According to r²SCAN, Re at the Σ13 (431)[1̄11] STGB in bcc Mo (substitutional at a Mo site 1.7 Å from the GB plane, one solute per 1.01 nm²) (remark: this method missed its lab check) has an energy change on moving the solute from a substitutional site in bulk Mo to the segregation site of -0.08 eV.